First-principles data

Ag2Cl6InNa (space group R3, No. 146) ((0001) plane strained biaxially by -4.5%) was studied in r2SCAN (remark: without LO-TO splitting), where its highest zone-center phonon frequency equals 278 cm⁻¹.
AsMg2P3Sn2 (space group C2, No. 5) ((001) plane strained biaxially by +1.5%) was studied in LDA, where its energy relative to the unstrained cell equals 3.193 meV/atom and its mean in-plane stress, positive in tension equals 1.339 GPa.
Within HSE06, N2OTi2 (space group C2/m, No. 12) is found to have a lowest optical phonon at the zone centre (negative if imaginary) of 126.8 cm⁻¹.
Ge3SnTe4 (space group Pm-3m, No. 221) was studied in r2SCAN, where its formation energy equals 0.0 eV per atom.
O4ScY (space group Cm, No. 8) ((010) plane strained biaxially by -1%) was studied in HSE06, where its computed smallest direct gap equals 5.723 eV.
AgTi (space group Pmma, No. 51) ((010) plane strained biaxially by -1.2%) was studied in PET-OMat-S (machine-learned potential) (remark: without LO-TO splitting), where its highest zone-center phonon frequency equals 214 cm⁻¹.
P2ScZr (space group R-3m, No. 166) was studied in r2SCAN, where its density of states within about 0.2 eV of the Fermi level equals 0.369 states/eV per atom, its mean Fermi velocity equals 6.529 10⁵ m/s, its Drude plasma energy (mean over directions) equals 5.309 eV, its Drude plasma energy (in the basal plane) equals 5.416 eV, its Drude plasma energy (along c) equals 5.089 eV and its resistivity times mean free path, ρλ (mean over directions) equals 13.09 10⁻¹⁶ Ω m².
Within GAM, CHfSeZr (space group R3m, No. 160) is found to have a volume of 16 Å³ per atom.
Within PBEsol, YHfNi (space group P4/nmm) is found to have a volume of 21 Å³ per atom.
CuAlTe2 (space group I-42d) was studied in PBEsol, where its bulk modulus equals 58 GPa.
Within HSE06, PdPt2Si (space group Fmmm, No. 69) is found to have a computed band gap of 0.0 eV.
Within r2SCAN, AlCuPdZr (space group F-43m, No. 216) is found to have a density of states within about 0.2 eV of the Fermi level of 0.385 states/eV per atom, a mean Fermi velocity of 4.654 10⁵ m/s, a Drude plasma energy (mean over directions) of 3.823 eV and a resistivity times mean free path, ρλ (mean over directions) of 17.36 10⁻¹⁶ Ω m².
Al5C3N (space group P6_3mc, No. 186) ((0001) plane strained biaxially by +2%) was studied in AK13, where its mean electronic relative permittivity equals 6.453 and its long-wavelength refractive index (mean over directions) equals 2.540.
Within r2SCAN, As2Mg3PRbZn (space group Pmm2, No. 25) is found to have a volume of 24 Å³ per atom.
BaFSe2Y (space group P4/mmm, No. 123) ((001) plane strained biaxially by -3%) was studied in BEEF-vdW, where its energy relative to the unstrained cell equals 23.70 meV/atom and its mean in-plane stress, positive in tension equals -4.744 GPa.
Within r2SCAN, AlInSc3Zn (space group I4/mmm, No. 139) is found to have a density of states within about 0.4 eV of the Fermi level of 0.569 states/eV per atom, a highest zone-centre vibration of the computed cell of 291.2 cm⁻¹ and an energy of mixing from Sc3ZnAl2 and Sc3ZnIn2 in the P4/mmm structure of 14.00 meV/atom.